- SiO₂ film on the Si(110) substrate, Si atom (bonded to 3 Si at 2.36 to 2.49 Å; 2.1 Å from the defect's centre; 7.0 Å into the Si from the interface) at a Si vacancy (charge 0; 6.7 Å into the Si from the interface) in a stack: r²SCAN ΔSCF on HSE06 geometries (remark: atoms' shifts narrowly missed their lab check; one small model of the interface; the frozen core made Si's shifts 12% too large in test molecules) Si 2p core-level shift (CLS) referenced to the same atom in the defect-free cell 0.00 eV
- silicon (Si), defect pair of an In substitutional and an interstitial Cu atom, charge 0, atom: Si with 3 Si at 2.33 to 2.36 Å, 1 Cu at 2.41 Å and 1 In at 2.60 Å, 2.4 Å from the defect: HSE06 ΔSCF on r²SCAN geometries (remark: such values missed their lab check; one k-point can split like atoms by about 0.3 eV; the frozen core may make Si's shifts 10 to 20% too large) Si 2p core-level shift relative to the perfect crystal -0.29 eV
- SiO2 on 4H-SiC(11-20), Si atom (bonded to 3 O at 1.62 to 1.63 Å and 1 Si at 2.46 Å; 1.3 Å from the defect's centre; 4.5 Å into the amorphous SiO2 from the interface) at an O vacancy (charge 0; 4.0 Å into the amorphous SiO2 from the interface) in a stack: HSE06 ΔSCF (remark: atoms' shifts narrowly missed their lab check; one small model of the interface; the frozen core made Si's shifts 12% too large in test molecules; includes this model's interface dipole) Si 2p BE shift (reference: mean peak position inside defect-free 4H-SiC) 1.75 eV